First-principles data

Q: What does r²SCAN give for rhombohedral SrC₆ (R3̄m, #166)?
A: The total magnetic moment per atom is 0.00 μB/atom.

Q: What does r²SCAN+U give for KVCl3 (Pnma)?
A: The total magnetic moment per atom is 0.00 μB/atom.